compound & symmetry & theory & remark & ΔH_mix relative to YCo₂Ge₂ (I4/mmm) and LuCo₂Ge₂ (I4/mmm) [meV atom⁻¹] \\
\hline
YLuCo₄Ge₄ & Cmmm & MS-PBEl & doubtful: it includes the strain energy of another functional's geometry & 1.646 \\